Computed values

With r2SCAN, we obtain for monoclinic Cu₂Sc₆O [P2₁/c] a surface energy for the energetically favored orientation and termination of 1.59 J/m^2.
Calculations on monoclinic Zr₈C₃N₂ [C2/m] with r2SCAN yield a surface energy for the energetically favored orientation and termination of 1.76 J/m^2.
Calculations on Rh2ZnGe [Fm-3m] with r2SCAN yield a surface energy for the energetically favored orientation and termination of 1.21 J/m^2 and a work function ϕ of the energetically favoured termination of the easiest-to-form crystal face of 4.92 eV.
With PBEsol, we obtain for YRh2Ge2 [I4/mmm] a surface energy for the energetically favored orientation and termination of 1.33 J/m^2.
Calculations on monoclinic Hf₅MgN₆ [C2/m] with r2SCAN yield a surface energy for the energetically favored orientation and termination of 1.64 J/m^2 and a work function ϕ of the energetically favoured termination of the easiest-to-form crystal face of 1.83 eV.
With r2SCAN, we obtain for orthorhombic AlCd₅Sc₆ [Cmmm] a surface energy for the energetically favored orientation and termination of 1.23 J/m^2 and a work function ϕ of the energetically favoured termination of the easiest-to-form crystal face of 4.00 eV.
Calculations on Sc6As5Se [C2/m] with r2SCAN yield a surface energy for the energetically favored orientation and termination of 0.70 J/m^2 and a work function ϕ of the energetically favoured termination of the easiest-to-form crystal face of 3.83 eV.
Calculations on monoclinic Hf₃Sc₂N₄ [C2/m] with r2SCAN yield a surface energy for the energetically favored orientation and termination of 1.54 J/m^2 and a work function ϕ of the energetically favoured termination of the easiest-to-form crystal face of 2.81 eV.